DFT results

With HSE06 hybrid DFT, we obtain for a Mg atom occupying a Zn lattice site next to a Li atom occupying a Zn lattice site (Mg_Zn–Li_Zn) in InGaZnO4 (indium gallium zinc oxide) [#10] (Ga and Zn ordered in rows, charge 0, spin 1/2, about C1 symmetry, nucleus: Zn with 4 O at 1.97 to 2.03 Å, 2.03 Å from the atom with the most spin) a ⁶⁷Zn electric quadrupole coupling e²qQ/h of 13.3 MHz, a η of 0.42, a ∫(ρ↑ − ρ↓) dV over the atom's Voronoi cell of -0.001 electrons, a site-projected net spin of s character (PAW sphere) of -0.004 electrons, a PAW-sphere p spin population of the atom of -0.005 electrons and a d-orbital spin population in the atom's PAW sphere of 0.007 electrons.
With HSE06 hybrid DFT, we obtain for a S atom occupying an O lattice site next to a Na atom occupying a Zn lattice site (S_O–Na_Zn) in zincite (ZnO) (charge 0, spin 1/2, about C3v symmetry, nucleus: Zn with 4 O at 1.98 Å, 3.15 Å from the atom with the most spin) (remark: this charge is never the stable one) a ⁶⁷Zn electric quadrupole coupling e²qQ/h of 1.83 MHz, a η of 0.00, a ∫(ρ↑ − ρ↓) dV over the atom's Voronoi cell of 0.000 electrons, a site-projected net spin of s character (PAW sphere) of -0.002 electrons, a PAW-sphere p spin population of the atom of -0.002 electrons and a d-orbital spin population in the atom's PAW sphere of 0.001 electrons.
Calculations on a Zn atom occupying a Sn lattice site next to a Ga atom occupying a Sn lattice site (Zn_Sn–Ga_Sn) in rutile SnO2 (charge -2, spin 1/2, about Cs symmetry, nucleus: Zn with 6 O at 2.04 to 2.29 Å, part of the defect, 2.29 Å from the atom with the most spin) with DD-PBE0 on HSE06 geometries yield a ⁶⁷Zn electric quadrupole coupling e²qQ/h of 10.5 MHz and a ∫(ρ↑ − ρ↓) dV over the atom's Voronoi cell of -0.003 electrons.